DFT results

According to r2SCAN on r2SCAN+rVV10 geometries, adsorbed atomic S on bare α-Al2O3(0001) (coverage 0.73 per nm²) has a shift of the vacuum level by the adsorbate (relative to the adsorbate-free surface) of 0.13 eV.
According to r2SCAN on r2SCAN+rVV10 geometries, the adsorbed product of the step N-H* + Sb(NMe2)3 → N-Sb(NMe2)2* + HNMe2 on β-Si3N4(0001) with 6.0 NH2 and 6.0 NH per nm² (coverage 0.67 per nm²) (remark: the product may have lower forms) has a shift of the vacuum level by the adsorbate (relative to the adsorbate-free surface) of 0.12 eV.
According to r2SCAN on r2SCAN+rVV10 geometries, intact adsorbed SiCl2 on (0001) surface of α-quartz (SiO2) with 9.7 geminal silanol groups per nm² (areal coverage of 0.70 per square nanometer) has a shift of the vacuum level by the adsorbate (relative to the adsorbate-free surface) of 0.41 eV.
According to r2SCAN on r2SCAN+rVV10 geometries, intact adsorbed O2 on bare GaN(10-10) surface (areal coverage of 1.01 per square nanometer) has a shift of the vacuum level by the adsorbate (relative to the adsorbate-free surface) of 0.73 eV.
At the r2SCAN on r2SCAN+rVV10 geometries level, reacted XeF2 (split into Xe (with no bond to the surface) and 2 × F (on Hf)) on hydroxylated (001) face of monoclinic-phase HfO2 bearing 7.6 bridging OH groups per square nanometer (areal coverage of 0.95 per square nanometer) (remark: other products may be lower) shows a shift of the vacuum level by the adsorbate (relative to the adsorbate-free surface) of -0.16 eV.
According to r2SCAN on r2SCAN+rVV10 geometries, intact adsorbed SnCl4 on Si(100)(2×1) with 0.5 ML OH and 0.5 ML H paired on each dimer, with OH confined to one side of the row (areal coverage of 0.85 per square nanometer) (remark: the surface is metastable, as it has a lower form; at best metastable, as a reacted form is lower) has a shift of the vacuum level by the adsorbate (relative to the adsorbate-free surface) of 0.85 eV.
At the r2SCAN on r2SCAN+rVV10 geometries level, intact adsorbed CHF3 on bare monoclinic ZrO2(-111) (coverage 0.75 per nm²) shows a shift of the vacuum level by the adsorbate (relative to the adsorbate-free surface) of -0.06 eV.
At the r2SCAN on r2SCAN+rVV10 geometries level, reacted SF6 (split into F3S (with no bond to the surface) and 3 × F (on Ga)) on bare GaAs(110) (coverage 0.74 per nm²) (remark: other products may be lower) shows a shift of the vacuum level by the adsorbate (relative to the adsorbate-free surface) of -0.04 eV.